First-principles data

r2SCAN+rVV10 predicts that NiSi2S5 [Cmcm, #63] has an E_f of -0.67 eV per atom.

r²SCAN gives Zn3TiO5 (zinc titanium oxide) [P-3c1, #165] a net magnetic moment μ of 0.00 Bohr magnetons per atom.